With r2SCAN+rVV10, we obtain for La8Bi3SbTe4 [R-3m] a number of 5d electrons per lanthanum atom in filled states of 2.1, a number of 4f electrons per lanthanum atom in filled states of 0.2, an occupied La 4f band centre relative to EF of -1.94 eV, a number of 6s electrons per bismuth atom in filled states of 1.6, an occupied Bi 6s band centre relative to EF of -10.89 eV and a number of 6p electrons per bismuth atom in filled states of 3.7. With r²SCAN, we obtain for monoclinic CrFeSb4 [No. 10] an average volume of chromium atoms by Bader partitioning of 13.2 Å^3, an average volume of iron atoms by Bader partitioning of 13.2 Å^3 and an average volume of antimony atoms by Bader partitioning of 26.4 Å^3. Calculations on rhombohedral ZnIn2S4 [No. 160] with r2SCAN+rVV10 yield a conduction-band effective mass of 0.19 m₀. Calculations on monoclinic Ge(SO4)2 [No. 12] with r2SCAN+rVV10 yield a band gap pressure coefficient of -0.7 meV/GPa, a calculated dE_g/d ln V of 0.01 eV, a calculated logarithmic volume derivative of the minimum direct bandgap of 0.22 eV and an incompressibility K of 16.9 GPa. With r²SCAN, we obtain for trigonal BaSr2O3 [No. 164] a ratio of bulk to shear moduli (K/G) of 1.72, a longitudinal wave velocity of 5.33 km/s, a transverse wave speed cT of 3.05 km/s, a Debye sound velocity vD of 3.38 km/s, a T_Debye of 381 K and a κL,min of 0.91 W/(m K). Calculations on triclinic ordered Mg0.5Zn0.5Ga2 [No. 2] with r²SCAN yield an average volume per atom of 18.2 Å³ per atom. Calculations on tetragonal ordered SrRh2Sn1.5Ge0.5 [No. 115] with r²SCAN yield a real dielectric function ε1(633 nm) of -5.5 and an imaginary relative permittivity (2nk) at 633 nm of 11. With r²SCAN, we obtain for tetragonal Sr4ZnIn3 [No. 123] a calculated energy band gap of 0.00 eV. With r²SCAN, we obtain for monoclinic Sr2BiRhO6 [No. 12] a band gap pressure coefficient of 17.5 meV/GPa, a calculated dE_g/d ln V of -2.41 eV, a calculated logarithmic volume derivative of the minimum direct bandgap of -2.73 eV and an incompressibility K of 138 GPa. Calculations on monoclinic ordered Sr0.75Ca0.25I0.5Br1.5 [No. 12] with r2SCAN+rVV10 yield a magnitude of the I quadrupole coupling constant of 197 MHz and a highest pure quadrupole resonance frequency of iodine of 52.8 MHz. With r²SCAN, we obtain for Hf6GaSn [Pm-3] a bulk modulus B0 of 116 GPa. With r²SCAN, we obtain for tetragonal BaCuAg [No. 119] an average Bader charge of Ba of 1.24 e, an average Bader charge of Cu of -0.52 e and an average Bader charge of Ag of -0.72 e. Calculations on triclinic C14H18N2Ni2O14 [No. 2] with r2SCAN+U+rVV10 shifted to the HSE06 gap yield a static refractive index n(0) of 1.72, an ε∞ of 2.95, an index of refraction at 589 nm of 1.75, a Δn (long-wavelength limit) of 0.130, a birefringence value (Δn) at λ = 589 nm of 0.147 and a Vd of 28. With r2SCAN+SOC, we obtain for tetragonal Fe3NiAl4 [No. 123] a m_orb(Ni) for M ∥ c of 0.003 Bohr magnetons and an orbital magnetic moment of nickel with spins along the a axis of 0.002 Bohr magnetons. With r²SCAN, we obtain for tetragonal BiAuF6 [No. 92] a hole eff. mass (ab plane) of 0.62 m₀ and a mh* along c of 4.5 m₀. Calculations on cubic CrNiRuGa [No. 216] with r²SCAN yield a volume-specific absorption cross-section σ_abs/V of a small sphere in H₂O (400–700 nm) of 11 μm²/μm³ and a volume-specific absorption cross-section σ_abs/V of a small sphere in H₂O (700–1350 nm) of 3.5 μm²/μm³.